DFT results

Compound  System  Method  Remark  Result
an Al vacancy with added 2 H near the interface of amorphous Al2O3 on amorphous InGaZnO4  1.8 Å into the amorphous Al2O3 from interface 1  HISS  one site in one model; includes a wider rearrangement of the stack; not checked against measurements  binding energy (positive if bound) relative to 2 free H atoms (Fermi level at the CBM of amorphous InGaZnO4) 7.08 eV
an O vacancy with added 2 H near the interface of monoclinic HfO2(001) on amorphous SiO2  6.2 Å into the amorphous SiO2 from interface 1  DFT-HSE06  one site in one model; includes a wider rearrangement of the stack; the passivant doesn't stay bonded at the defect; an unsure charge correction; not checked against measurements  binding energy (positive if bound) relative to 2 free H atoms (Fermi level at the VBM of monoclinic HfO2) 9.85 eV; binding energy (positive if bound) relative to 2 free H atoms (Fermi level at mid-gap of monoclinic HfO2) 4.17 eV
interfacial O-vacancy–2H complex at the Al2O3/In0.5Ga0.5As(001) interface with As termination  1.0 Å from the upper As-terminated (001) face of In0.5Ga0.5As, interface 1, into amorphous Al2O3  DFT-HSE06  one site in one model; includes a wider rearrangement of the stack; not checked against measurements  binding energy (positive if bound) relative to 2 free H atoms (charge 0 before and after) 4.39 eV; binding energy (positive if bound) relative to 2 free H atoms (Fermi level at the VBM of In0.5Ga0.5As) 4.39 eV; binding energy (positive if bound) relative to 2 free H atoms (Fermi level at mid-gap of In0.5Ga0.5As) 4.39 eV; binding energy (positive if bound) relative to 2 free H atoms (Fermi level at the CBM of In0.5Ga0.5As) 4.39 eV
O-vacancy–2H complex near the interface of an Al2O3 overlayer on GaN(0001)  0.8 Å from the Ga-face GaN (0001) interface (interface 1) into the amorphous Al2O3  HISS  one site in one model; a lower structure may be missing; the passivant doesn't stay bonded at the defect; a nearby site is lower; a lower state of another sort isn't counted; not checked against measurements  binding energy (positive if bound) relative to 2 free H atoms (Fermi level at the VBM of GaN) 7.64 eV
Si vacancy with 2 extra H atoms near the SiO2/Si(001) interface in model 2  2.7 angstroms inside the silicon from interface 1  DFT-r2SCAN  one site in one model; includes a wider rearrangement of the stack; not checked against measurements  binding energy (positive if bound) relative to 2 free H atoms (charge 0 before and after) 6.14 eV; binding energy (positive if bound) relative to 2 free H atoms (Fermi level at the VBM of Si) 6.14 eV; binding energy (positive if bound) relative to 2 free H atoms (Fermi level at mid-gap of Si) 6.12 eV; binding energy (positive if bound) relative to 2 free H atoms (Fermi level at the CBM of Si) 5.74 eV
an O vacancy with added 2 H near the interface of amorphous HfO2 on amorphous Al2O3  0.1 Å into the amorphous Al2O3 from interface 1  DFT-HSE06  one site in one model; includes a wider rearrangement of the stack; not checked against measurements  binding energy (positive if bound) relative to 2 free H atoms (charge +1 before and after) 4.07 eV; binding energy (positive if bound) relative to 2 free H atoms (charge 0 before and after) 5.87 eV; binding energy (positive if bound) relative to 2 free H atoms (Fermi level at the CBM of amorphous HfO2) 5.87 eV
O-vacancy defect with 2 added H near the interface of amorphous SiO2 on amorphous InGaZnO4, model 2  3.2 angstroms inside the InGaZnO4 (amorphous) from interface 1  DFT-r2SCAN  one site in one model; the defect moves or rebonds away from this site; a lower state of another sort isn't counted; an unsure charge correction; a lower structure may be missing; the passivant doesn't stay bonded at the defect; not checked against measurements  binding energy (positive if bound) relative to 2 free H atoms (Fermi level at the VBM of amorphous InGaZnO4) 8.75 eV; binding energy (positive if bound) relative to 2 free H atoms (Fermi level at mid-gap of amorphous InGaZnO4) 7.24 eV; binding energy (positive if bound) relative to 2 free H atoms (Fermi level at the CBM of amorphous InGaZnO4) 5.73 eV
V_O + 2H defect close to the orthorhombic Hf0.5Zr0.5O2(100)/amorphous SiO2 interface  in orthorhombic Hf0.5Zr0.5O2, 0.3 Å from interface 1  DFT-HSE06  one site in one model; its depth differs with its charge; not checked against measurements  binding energy (positive if bound) relative to 2 free H atoms (charge +2 before and after) 4.92 eV
an N vacancy with added 2 H near the interface of Si3N4 on the polar faces of GaN  1.4 Å into the amorphous Si3N4 from interface 2, the N face, (000-1), of GaN against Si3N4  DFT-r2SCAN  one site in one model; the passivant doesn't stay bonded at the defect; not checked against measurements  binding energy (positive if bound) relative to 2 free H atoms (Fermi level at the VBM of GaN) 8.31 eV
O vacancy with added 2 H near the interface of SiO2 on the polar faces of 4H-SiC  3.1 Å into the amorphous SiO2 from interface 1, the Si face (0001) of 4H-SiC against SiO2  DFT-r2SCAN  one site in one model; not checked against measurements  binding energy (positive if bound) relative to 2 free H atoms (charge +2 before and after) 6.27 eV; binding energy (positive if bound) relative to 2 free H atoms (Fermi level at the VBM of 4H-SiC) 6.27 eV
an O vacancy with added 2 H near the interface of amorphous Al2O3 on amorphous SiO2  1.2 Å into the amorphous Al2O3 from interface 1  HISS  one site in one model; includes a wider rearrangement of the stack; an unsure charge correction; a lower structure may be missing; not checked against measurements  binding energy (positive if bound) relative to 2 free H atoms (charge +2 before and after) 4.35 eV; binding energy (positive if bound) relative to 2 free H atoms (Fermi level at mid-gap of amorphous Al2O3) 4.35 eV